Simulation summary

Compound & Theory & Remark & Adatom–surface atom exchange barrier, E_ex [eV] \\
\hline
a single Co adatom on Cu(111) with In in a quarter of its top layer & r2SCAN+rVV10 & not checked against measurements; a lower route may have been missed; the added element's arrangement is assumed & 0.946 \\
single Mo adatom on Rh(111) covered by one pseudomorphic Cu layer & DFT (PBEsol) & not checked against measurements; the adatom is metastable, as it's lower once it enters or rearranges the surface; it may sink or react before it hops; it's partly embedded in the top layer; the added element's arrangement is assumed & 0.088 \\